Calculated properties

r²SCAN+U gives BiMnO(AsO4) (P-1) (at 600 K) a phonon thermal conductivity in the a direction inside one 100 nm grain of 1.4 W/(m·K), an intragrain lattice thermal conductivity along b for a grain size of 100 nm of 1.5 W/(m·K) and a lattice thermal conductivity κ_L of an individual 100 nm crystallite along the c axis of 1.4 W/(m·K). DFT-r2SCAN predicts that orthorhombic O7SrTi2Zn2 (Imm2) (at 600 K) has a phonon thermal conductivity in the a direction inside one 100 nm grain of 3.4 W/(m·K), an intragrain lattice thermal conductivity along b for a grain size of 100 nm of 2.2 W/(m·K) and a lattice thermal conductivity κ_L of an individual 100 nm crystallite along the c axis of 2.1 W/(m·K).